the gas-phase dissociation Ni(MeCp)(OH)⁺ → Ni(OH) + MeCp⁺ was studied in ωB97M-V//ωB97X-D3(BJ) (remark: not checked against measurements; spin-contaminated; a ground state's spin is unsure), where its dissociation energy at 0 K equals 3.52 eV.
N2H4* → NH2NH* + H* on Cp-precovered Ru(0001) (1.3 Cp/nm²) (surface cell area 1.59 nm²) was studied in r2SCAN+rVV10//rev-vdW-DF2 (remark: the same calculation in rev-vdW-DF2 missed its lab check on clean surfaces' barriers; the clean surface's cell may differ in width), where its energy of the transition state less that on the clean surface, both relative to the gas equals 0.34 eV.